IrCoGe2 (P4/mmm) | PET-OMat-S (machine-learned potential) (remark: without LO-TO splitting) | highest optical phonon frequency at Γ 233 cm-1
MgSeO4 (I-4) | DFT (LDA) (remark: without LO-TO splitting) | highest optical phonon frequency at Γ 904 cm-1